Simulation summary

At the RPBE on r2SCAN geometries level, Na migration by the vacancy mechanism in NiAl [Pm-3m] (on Ni's site, paired with a vacancy of Ni) (remark: the same calculation in r2SCAN missed its lab check; an upper bound) shows an extrinsic diffusion activation energy (fixed vacancy concentration) of 2.37 eV.
According to DFT (r2SCAN), silver diffusion by exchange with a vacancy in Ti₂CN [I4₁/amd] (ordered alloy, substitutional on the Ti site, paired with a Ti vacancy) (remark: this method missed its lab check) has an extrinsic diffusion activation energy (fixed vacancy concentration) of 3.73 eV.
According to RPBE on r2SCAN geometries, aluminum diffusion by exchange with a vacancy in Ti₅Si₃ [P6₃/mcm] (on the Ti sublattice, in a pair with one Ti vacancy) (remark: the same calculation in r2SCAN missed its lab check) has an extrinsic diffusion activation energy (fixed vacancy concentration) of 2.29 eV.
At the RPBE on r2SCAN geometries level, tungsten diffusion by exchange with a vacancy in CoSi₂ [Fm3̄m] (on the Co sublattice, in a pair with one Co vacancy) (remark: the same calculation in r2SCAN missed its lab check; an upper bound; a lower path may be missing) shows an extrinsic diffusion activation energy (fixed vacancy concentration) of 1.43 eV.
At the DFT (r2SCAN) level, Mo migration by the vacancy mechanism in WC [P-6m2] (on W's site, paired with a vacancy of W) (remark: this method missed its lab check) shows an extrinsic diffusion activation energy (fixed vacancy concentration) of 3.93 eV.
At the RPBE on r2SCAN geometries level, silver diffusion by exchange with a vacancy in W₂C [P3̄1m] (on the W sublattice, in a pair with one W vacancy) (remark: the same calculation in r2SCAN missed its lab check) shows an extrinsic diffusion activation energy (fixed vacancy concentration) of 2.86 eV.
According to RPBE on r2SCAN geometries, hafnium diffusion by exchange with a vacancy in TiSi₂ [Fddd] (substituting for Ti, as a complex with a vacant Ti site, axes ordered a < b < c) (remark: the same calculation in r2SCAN missed its lab check; an upper bound) has an extrinsic diffusion activation energy (fixed vacancy concentration) of 3.65 eV.
At the DFT (r2SCAN) level, Mn migration by the vacancy mechanism in HfN [Fm-3m] (on Hf's site, paired with a vacancy of Hf) (remark: this method missed its lab check) shows an extrinsic diffusion activation energy (fixed vacancy concentration) of 3.70 eV.